Computed values

## ZrTiMnIr intermetallic in No. 216
DFT (r2SCAN) results
plasma energy ħω_p: 2.96 eV
rms band velocity at the Fermi level: 4.90 ×10⁵ m/s
electrical resistivity times electron MFP: 29.9 ×10⁻¹⁶ Ω m²